| Crystal | Symmetry | System | Functional | E_vac − E_F [eV] |
|---|---|---|---|---|
| TiIrCoAl intermetallic | P4mm | (110) facet, 8.5 Å film | DFT-r2SCAN | 4.70 |
| Hf4C3N | - | film, in (110) orientation,, about 11 Å thick ({100} on the underlying cubic axes) | DFT-r2SCAN | 3.33 |